Formula  Space group  Theory  Remark  E_form [eV atom⁻¹]  lab value
trigonal Cd4Hg2SeTe5  #156  MACE-MPA-0 (machine-learned potential)  -  -0.40  -
monoclinic SiC  #8  DFT (PBEsol)  doubtful: it includes the strain energy of another functional's geometry  0.45  SiC (3C, F-43m): formation enthalpy = -62.7 kJ/mol (298 K)
orthorhombic Ti3Nb2C2N3  #44  DFT (r2SCAN)  -  -1.37  -
monoclinic GeSi2N4  #11  DFT (PBEsol)  -  -0.85  -